NbNi2Cu3Al2 (P3m1) by DFT (LDA) => density of states N(E) averaged over approximately E_F ± 0.2 eV 0.512 states/eV per atom